First-principles data

formula; symmetry; case; method; minimum optical phonon frequency ω_min at the Γ point (imaginary modes negative) [1/cm]
CuScSe₂ (copper scandium selenide); No. 156; -; rev-vdW-DF2; 56.86
NbWTiC₃ (niobium tungsten titanium carbide); No. 156; lattice fixed to that of NbWSiC₃; DFT (PBEsol); 48.58